Simulation summary

| crystal | symmetry | case | theory | static permittivity, as AMSET was given it | polar phonon's effective energy [meV] |
|---|---|---|---|---|---|
| NbCoSn | F-43m, no. 216 | temperature: 300, bands: hse06, carriers: holes, doping: 19 | phonons at Γ and the response to a field (r2SCAN) | 34.2 | 39 |
| Cd2SnGeO6 | R3, no. 146 | temperature: 300, bands: hse06, carriers: electrons, doping: 19 | phonons at Γ and the response to a field (r2SCAN) | 12.4 | 59 |
| PdAsSe | Pbcn, no. 60 | temperature: 600, bands: hse06, carriers: electrons, doping: 19 | phonons at Γ and the response to a field (r2SCAN+rVV10) | 17.4 | 19 |
| Cu3HgZn2GaSiTe8 | P-4, no. 81 | temperature: 600, bands: hse06, carriers: holes, doping: 19 | phonons at Γ and the response to a field (r2SCAN) | 13.8 | 17 |
| MgSb2 | I4122, no. 98 | temperature: 900, bands: hse06, carriers: electrons, doping: 19 | phonons at Γ and the response to a field (r2SCAN+rVV10) | 17.7 | 18 |
| Sc2TeS2 | Immm, no. 71 | temperature: 300, bands: hse06, carriers: electrons, doping: 19 | phonons at Γ and the response to a field (r2SCAN+rVV10) | 19.2 | 38 |
| marcasite-type RuTe2 | - | temperature: 600, bands: hse06, carriers: electrons, doping: 19 | phonons at Γ and the response to a field (r2SCAN) | 24.0 | 29 |
| Li6SrBi2Te | R3m | temperature: 600, bands: hse06, carriers: electrons, doping: 19 | phonons at Γ and the response to a field (r2SCAN+rVV10) | 17.9 | 25 |
| Ag2MgGeTe4 | I-42m, no. 121 | temperature: 900, bands: hse06, carriers: holes, doping: 19 | phonons at Γ and the response to a field (r2SCAN) | 12.4 | 22 |
| 2H-LiTaSe2 | P63/mmc, no. 194 | temperature: 300, bands: hse06, carriers: holes, doping: 19 | phonons at Γ and the response to a field (r2SCAN) | 16.9 | 39 |
| Ag3Cu8AuO6 | C2/m, no. 12 | temperature: 600, bands: hse06, carriers: electrons, doping: 19 | phonons at Γ and the response to a field (r2SCAN+U) | 8.7 | 20 |
| Sb2Te3 | Pnma | temperature: 600, carriers: electrons, doping: 19 | phonons at Γ and the response to a field (r2SCAN+rVV10) | 64.1 | 14 |